When tetragonal Cd2TeSe in P-4m2 is calculated with DD-r²SCANH with spin-orbit coupling, the calculated band gap is 1.4 eV. We ran DFT-r2SCAN on tetragonal lutetium titanium antimonide LuTiSb in I4/mmm and found that its calculated band gap is 0.0 eV. We ran HSEsol on tetragonal TiBe16Si15As32 in I-4 and found that its calculated band gap is 1.5 eV. We ran HSE06+D3 on monoclinic silver cadmium aluminum telluride AgCdAlTe3 in Cm and found that its calculated band gap is 1.4 eV.